Simulation summary

compound, case, method, remark, result
pristine (010) facet of Pnma NiSi (smallest lattice constant b), "surface Si atom (bonded to 4 Ni and Si, and to O of the adsorbate; level with the adsorbate-free surface's top heavy atom) beside intact adsorbed tBuOH, surface coverage 0.89 nm⁻²", r2SCAN on r2SCAN+rVV10 geometries, "the thin slab distorts; the surface is metastable, as it has a lower form", "Bader charge of Si (ground state) 0.79 e; Bader charge of Si (with the core hole, counting its charge) 0.10 e"
amorphous Si3N4 with 4.3 NH2 and 4.3 NH per nm², "Si atom (in a molecule with no bond to the surface; bonded to N and 3 C; one of 2 alike) of intact adsorbed SiMe3(NHSiMe3), coverage 0.86 per nm²", r2SCAN on r2SCAN+rVV10 geometries, "one small patch, and a learned potential made the glass; the surface is metastable, as it has a lower form", "Bader charge of Si (ground state) 2.87 e; Bader charge of Si (with the core hole, counting its charge) 2.14 e; adsorbate's gain of Bader electrons with the core hole (which overstates the charge transfer) 0.07"